Simulation summary

Q: What does DFT (PBEsol) give for Ti2Ni3 (space group #12)?
A: The E_f is -0.39 eV per atom.

Q: What does RPA@r2SCAN give for Ti3SO5 (space group P31m)?
A: The E_f is -2.74 eV per atom.